Q: What does DD-r²SCANH give for Ge substituting for Bi (6-fold site) in Bi2Se2ClI (P3m1) (on 1 of 8 sublattice sites)?
A: The calculated HOMO-LUMO gap is 1.013 eV, the total spin moment per cell is 1 μB and the highest spin moment of any atom is 0.237 μB.